{"formula": "short-circuited Pt(001)/PbTiO₃(001)/Pt(001) capacitor with a tetragonal P4mm film", "case": "17 cation planes thick, ending in PbO, fcc Pt strained to fit the film, abrupt single-domain model, with La in place of all the outermost cations at its top interface", "xc": "RPBE on r2SCAN+rVV10 geometries", "remark": "not checked against measurements; carriers spilled into the film in r2SCAN+rVV10, so barriers and fields reflect a pinned band edge, not the interface; a band edge is near the Fermi level in r2SCAN+rVV10, so carriers may spill into the film; such voltages were far off in lab checks, mostly with the wrong sign", "built-in potential Vbi (n-type Schottky barrier at the top electrode minus that at the bottom, at D = 0) [V]": -0.48}
{"formula": "the gas-phase dissociative electron attachment e⁻ + GeH(OH)2 → Ge(OH)2 + H⁻", "xc": "PBE0-D3(BJ)//ωB97X-D3(BJ)", "remark": "not checked against measurements", "thermochemical threshold at 0 K [eV]": 0.52}
{"formula": "Si replacing Al at the coincidence interface between NiAl(110) and Ru(0001)", "case": "1 solute per 0.93 nm², 8:15 surface unit cell match, twist angle 30°, Ru strain -0.2% and -2.2%", "xc": "DFT-PBEsol", "remark": "not checked against measurements; an idealized interface, with no sites tried inside the Ru", "impurity segregation energy at the most favourable site with respect to a substitutional lattice site in bulk NiAl (negative = exothermic) [eV]": -0.22}
{"formula": "amorphous gallium zinc oxide (1:2 Ga:Zn) with one O replaced by F", "case": "parent site O, CN = 4: Ga (1.85 Å), Zn (1.97, 2.02, 2.12 Å)", "xc": "HSE06 (relaxed in HSE06)", "remark": "a learned potential made the glass; not checked against measurements; one site in one model", "(-/+) charge transition level below the CBM [eV]": -0.17}